When LaFe5P3 in Cmcm is calculated with r2SCAN, the density of states at the Fermi level is 0.51 per eV per atom.
We ran r2SCAN on Al4Au2Ca3 in C2/m and found that its density of states at the Fermi level is 0.49 per eV per atom.
We ran r2SCAN on GaPtMg2 in P63/mmc and found that its density of states at the Fermi level is 0.26 per eV per atom.
When Ta3Nb in P4/mmm is calculated with r2SCAN, the density of states at the Fermi level is 1.31 per eV per atom.
When AuHf2Sb3 in P-4m2 is calculated with r2SCAN, the density of states at the Fermi level is 0.47 per eV per atom.
When YFe3 in P63/mmc is calculated with r2SCAN, the density of states at the Fermi level is 0.53 per eV per atom.
When Mo2P3 in C2/m is calculated with r2SCAN, the density of states at the Fermi level is 0.30 per eV per atom.
When Cu6Pd6Y in Immm is calculated with r2SCAN, the density of states at the Fermi level is 0.32 per eV per atom.